At the transition-state theory on rev-vdW-DF2//r²SCAN+rVV10 (no better than guessing on published processes) level, the initial uptake of HfI4 after the inhibitor 3-hexyne (100 Pa; a full layer wherever it stays) on clean (111) surface of copper in comparison with amorphous HfO<sub>2</sub> bearing 6.7 OH per square nanometer (p<sub>precursor</sub> = 10 Pa) (remark: this method missed its lab check on sticking probabilities; first steps on ideal surfaces, not a film's selectivity; one patch of a glass that a learned potential made; the limits are for a further step that takes 1 s or no time; this approach missed its lab check on selectivity; uptake on Cu(111) is rough; uptake on HfO2 may be too high) shows a lower limit of log10 of the uptake rate on Cu(111) over that on HfO2 (250 °C) of -9.7 and a upper limit of log10 of the uptake rate on Cu(111) over that on HfO2 (250 °C) of 0.0.